{"formula": "defect chalcopyrite Ga2CdTe4", "case": "uniaxial [001] strain of -0.75%", "xc": "DFT-PBE", "strain energy per atom [meV atom⁻¹]": 0.180, "axial stress under uniaxial loading (tensile positive) [GPa]": -0.178}
{"formula": "Ni3Sb", "sg": "P6_3/mmc", "xc": "DFT-PBE", "heat of formation [eV per atom]": -0.14, "lab value": "Ni3Sb (δ, Pmmn): formation enthalpy -75.3 kJ/mol, or -0.195 eV/atom"}
{"formula": "Zr3Sr2BaO9", "sg": "P4/mmm", "case": "with the lattice vectors of BaSr2Ti3O9", "xc": "DFT-PBEsol", "avg. NN distance rNN [angstrom]": 2.117, "Zr-site bond length averaged over the 6 nearest neighbours [angstrom]": 1.963}
{"formula": "InS", "case": "freestanding sheet", "xc": "DFT-PBEsol", "frequency of the lowest Γ-point optical mode (negative values denote imaginary frequencies) [cm-1]": 44.37}
{"formula": "ReCrS6", "sg": "P4/m", "case": "pressurized to 20 GPa", "xc": "DFT-PBEsol", "ΔV/V0 [%]": -11.68}
{"formula": "monoclinic BiBaO3", "sg": "C2/m", "xc": "DFT-PBE", "unit-cell parameter a [angstrom]": 10.74, "lattice parameter b [angstrom]": 6.216, "lattice constant c [angstrom]": 6.262, "ρ_calc [g cm⁻³]": 7.672, "avg. NN distance rNN [angstrom]": 2.287, "lattice angle β of the conventional cell [degrees]": 125.3, "lab value": "a = 4.354 Å (perovskite, pseudo-cubic cell parameter of monoclinic crystal, powder x-ray diffraction, on the paper's own axes); BiBaO3 (orthorhombic): density 7.88 g/cm³"}
{"formula": "ordered Ge1.5Si1.5N4", "sg": "Cc", "case": "pressurized to 5 GPa", "xc": "DFT-r2SCAN", "atomic volume [Å³/atom]": 11.1}
{"formula": "Ta3WS7Se", "sg": "P3m1", "xc": "DFT-PBE", "remark": "doubtful", "N(E) within ~0.4 eV of EF [states/eV per atom]": 0.474}